r2SCAN run on Zr2AgAl in P4/mmm, #123 finished: electronic density of states near the Fermi level (within about 0.4 eV) = 0.744 states/eV per atom
PET-MAD-S 1.6 (machine-learned potential) run on BaIn4Bi2 in P42/mnm finished: volume = 32 Å3/atom
HSE06 run on LaTeO4F in C2/m, #12, (010) surface plane, 7.6 Å film finished: ionization potential (IP) = 8.5 eV
LDA run on Co2ZnSn4 in R-3m, #166, Zn_{Co} (q = 0), 28-atom cell, from the pure elements (remark: doubtful: it includes the strain energy of another functional's geometry) finished: formation energy E_f = 0.5 eV
SCAN+rVV10 run on HfNAt in Pmmn, #59 (remark: doubtful: it includes the strain energy of another functional's geometry) finished: E_form = -1.7 eV atom⁻¹
MS0 run on ZrWO4 in I41/amd, (110) surface, 7.0 Å film finished: electronic density of states near the Fermi level (within about 0.2 eV) = 0.423 states/eV per atom
LDA run on Mo5RuAgAl in Pmm2, #25, O_{i} (q = 0), 32-atom cell, from the pure elements (remark: doubtful: it includes the strain energy of another functional's geometry) finished: formation energy E_f = -2.2 eV
r2SCAN run on BaPtAuAs2 in P4/nmm, neutral Pt-on-As antisite (5-fold site), 30-atom cell finished: electronic density of states near the Fermi level (within about 0.4 eV) = 0.375 states/eV per atom
PBEsol run on Mg2YPt9 in P4/mmm, #123, Cu_{Mg}, 1 in 4 finished: electronic density of states near the Fermi level (within about 0.4 eV) = 0.794 states/eV per atom
PBEsol run on HfTi2SiO8 in Cmm2, #35, vanadium on the Ti site (site 2 of 2), 1 in 4 finished: total magnetic moment per cell = 1 μB, maximum spin magnetic moment on a single atom = 0.749 μB
optPBE-vdW run on RuIrCu3Al5 in Cm, #8 finished: calculated electronic band gap = 0.0 eV
r²SCAN+rVV10 run on Cu3SbTe4 in I-42m, #121 finished: volume = 27 Å3/atom
HSE06 run on Zr2PdGe2 in P4/mbm, #127, (100) surface plane, 6.6 Å film (remark: doubtful: the average over energy may be far from the value at the Fermi level itself, and can even change the other way) finished: electronic density of states near the Fermi level (within about 0.2 eV) = 0.369 states/eV per atom
DD-r²SCANH run on Na3BiO4 in I4/mmm, #139 finished: strong-absorption onset (α = 10 μm⁻¹) = 3.343 eV, reflectivity R(λ = 589 nm) = 12.30 %, index of refraction at 589 nm = 2.080, imaginary part of the refractive index at 589 nm = 0.000, index of refraction at 193 nm = 2.462, imaginary part of the refractive index at 193 nm = 1.056
HSE06 run on ordered PbSe0.5Te0.5 in P4/nmm, #129, (110) surface plane, 9.4 Å film finished: average nearest-neighbor distance = 3.009 angstrom, slab thickness between the outermost nuclei = 6.457 angstrom, min. internuclear distance = 2.929 angstrom
HSE06 run on Mg3ZnSi2O8 in R-3m, #166, Cl_{O} (3-fold site), 1 in 16 finished: calculated largest energy gap near the Fermi level = 4.592 eV, calculated electronic gap between occupied and empty levels = 0.000 eV
v2-sregTM run on Nb2Ti3C5 in C2/m, #12, (110) surface plane, 8.7 Å film finished: vacuum work function = 3.6 eV
r²SCAN+rVV10 run on InAl2NAs2 in P3m1, (11-20) surface, 7.7 Å film finished: ionization potential (IP) = 5.6 eV
PBEsol run on Pt2Ni3 in R-3m finished: electronic density of states near the Fermi level (within about 0.4 eV) = 1.445 states/eV per atom, spin polarisation in the vicinity of the Fermi level = -56.05 %, maximum spin magnetic moment on a single atom = 0.764 μB
PBEsol run on Mg2Ru2P in P4/mbm, #127, (100) surface plane, 9.0 Å film finished: electronic density of states near the Fermi level (within about 0.2 eV) = 0.486 states/eV per atom
LDA run on GaAl4N5 in I4/m finished: calculated electronic band gap = 3.3 eV
HSE06 run on Ag2ZnSnS4 in I-42m, Pt substituting for Sn, 1 in 4 (remark: doubtful: a missing or small moment may come from starting with too little spin, or none) finished: calculated largest energy gap near the Fermi level = 0.300 eV, calculated electronic gap between occupied and empty levels = 0.000 eV, total magnetic moment per cell = 0.000 μB, maximum spin magnetic moment on a single atom = 0.000 μB
PBEsol run on Ac2Cd2AsPO2 in Imma, #74 finished: volume = 21 Å3/atom
r2SCAN run on Co3Si in I4/mmm, #139, Ga_{Si}, 1 in 8 finished: electronic density of states near the Fermi level (within about 0.4 eV) = 0.943 states/eV per atom, spin polarisation in the vicinity of the Fermi level = -61.94 %, total magnetic moment per cell = 29.42 μB, maximum spin magnetic moment on a single atom = 1.713 μB
HSE06 run on BaVAs2O8 in C2/m, #12, (100) surface plane, 12.3 Å film finished: vacuum work function = 6.5 eV
HSE06 run on LaNi4In6 in I-42m, #121, (001) surface plane, 4.7 Å film finished: vacuum work function = 4.0 eV
r²SCAN+rVV10 run on Ba2In2O5 (barium indium oxide) in C2/m, #12, Pb_{In}, 1 in 8 finished: total magnetic moment per cell = 1 μB, maximum spin magnetic moment on a single atom = 0.242 μB
HSE06 run on Cs2K2CdAsP in R3m, #160 finished: density = 3.123 g/cc, average nearest-neighbor distance = 3.086 angstrom, a-axis length = 5.906 angstrom, cell parameter along the c axis = 29.70 angstrom, avg. NN distance (P) = 2.403 angstrom, avg. NN distance (As) = 2.492 angstrom
r2SCAN run on ordered Ta0.5Nb0.5Mo in Cmm2, #35 finished: volume = 17 Å3/atom
MACE-MPA-0 (machine-learned potential) run on Sr3Nb4O12 in Im-3, #204, Va_{Sr} (q = 0), 38-atom cell, from the pure elements finished: formation energy E_f = 3.0 eV
N12 run on chalcopyrite zinc germanium diarsenide in I-42d, #122, Sn_{Ge}, 1 in 8 finished: substitutional energy = 0.0 eV
HSE06 run on Cs2PdS2 in Cmc21, #36, (010) surface plane, 12.5 Å film finished: calculated minimum direct band gap = 1.792 eV